{"formula": "orthorhombic Co4Fe2Si3Ge", "sg": "Pmm2, #25", "xc": "OFR2", "calculated energy gap [eV]": 0.00}
{"formula": "monoclinic Ba2GeBi2(010) surface", "sg": "C2/m, #12", "case": "4.6 Å thick film", "xc": "HSE06", "calculated energy gap [eV]": 0.00}
{"formula": "Cu6Zn5Al", "sg": "Cmmm", "xc": "HSE06", "calculated energy gap [eV]": 0.00}
{"formula": "orthorhombic Ni2W(110) surface", "sg": "Immm, #71", "case": "4.2 Å thick film", "xc": "HSE06", "calculated energy gap [eV]": 0.00}
{"formula": "Sn2Te5", "sg": "C2/m", "case": "(010) surface, 10.7 Å film", "xc": "PBEsol", "calculated energy gap [eV]": 0.00}
{"formula": "monoclinic cobalt digermanide(100) surface", "sg": "C2/m, #12", "case": "10.8 Å thick film", "xc": "HISS", "calculated energy gap [eV]": 0.00, "measured": "bulk CoGe2 (phase not stated): band gap = 0 eV (metallic, no gap)"}
{"formula": "monoclinic Zn2Mg2TeSe3", "sg": "Cm, #8", "xc": "PBE0-1/3", "calculated energy gap [eV]": 3.07}
{"formula": "tetragonal BeCN2(100) surface", "sg": "I-4m2, #119", "case": "11.8 Å thick film", "xc": "HSE06", "calculated energy gap [eV]": 5.27}
{"formula": "monoclinic CdMgCa4P2As2", "sg": "Cm, #8", "xc": "r2SCAN", "calculated energy gap [eV]": 1.65}
{"formula": "tetragonal ordered LiBr0.5I0.5(110) surface", "sg": "I-42d, #122", "case": "6.4 Å thick film", "xc": "HSEsol", "calculated energy gap [eV]": 5.54}
{"formula": "tetragonal AlPdZr2(110) surface", "sg": "P4/mmm, #123", "case": "10.6 Å thick film", "xc": "HSE12s", "calculated energy gap [eV]": 0.00}
{"formula": "monoclinic CdPb3SeTe3(010) surface", "sg": "Cm, #8", "case": "6.6 Å thick film", "xc": "HISS", "calculated energy gap [eV]": 1.11}